When Al substituting for Si (next to 6 Fe, 1 Ir and 6 Si) in Fe3IrSi4 (R3) (1 in 16) is calculated with DFT (r2SCAN) (remark: doubtful: the cells may differ in a second way, such as a distortion that only some of them made, so their differences needn't come from the stated change), the average distance from the dopant site to its 13 nearest neighbors is 2.632 Å.
We ran DFT (r2SCAN) on Al_In (site 2 of 3) in tetragonal Ag2In5 (#139) (1 in 25) and found that its average distance from the dopant site to its 13 nearest neighbors is 3.157 Å and its per-atom volume change ΔV/V_0 is -0.992 %.
We ran DFT (r2SCAN) on Zr_Sc in tetragonal Sc2CuAl (#123) (6.25% Zr) (remark: doubtful: the result may have an error that comes from the set-up or the analysis) and found that its average distance from the dopant site to its 13 nearest neighbors is 3.026 Å.